Computed values

DD-PBE0 on HSE06 geometries predicts that a Si dopant on a N site in wurtzite GaN (P63mc) (charge 0, spin 1/2, about C1 symmetry, nucleus: Ga with 4 N at 1.93 to 1.95 Å, 4.99 Å from the atom with the most spin) has a quadrupole coupling eQVzz/h of ⁶⁹Ga of -6.94 MHz and a net spin on the atom (in its Voronoi cell) of 0.007 electrons.

PBEsol on HSE06 geometries predicts that a pair made of a F dopant on an O site and a vacancy on the Ga sublattice in beta-Ga2O3 (charge 0, spin 1, on the Ga site with 4 O at a mean 1.84 Å and the O site with 3 Ga at a mean 1.91 Å, about C1 symmetry, nucleus: Ga with 4 O at 1.83 to 1.86 Å, 6.23 Å from the atom with the most spin) has a quadrupole coupling eQVzz/h of ⁶⁹Ga of -20.0 MHz and a net spin on the atom (in its Voronoi cell) of -0.002 electrons.

HSE06 predicts that N on O's site in InGaZnO4 (P2/m) (Ga and Zn ordered in rows, charge +1, spin 1, on the O site with 2 Ga and 2 Zn at a mean 1.99 Å, about Cs symmetry, nucleus: Ga with 4 O at 1.84 to 1.88 Å, 2.67 Å from the atom with the most spin) (remark: this charge is never the stable one) has a quadrupole coupling eQVzz/h of ⁶⁹Ga of -8.16 MHz, a field-gradient asymmetry η of 0.54, a net spin on the atom (in its Voronoi cell) of -0.001 electrons, a net s spin on the atom (in its PAW sphere) of -0.003 electrons, a net p spin on the atom (in its PAW sphere) of -0.005 electrons and a net d spin on the atom (in its PAW sphere) of 0.002 electrons.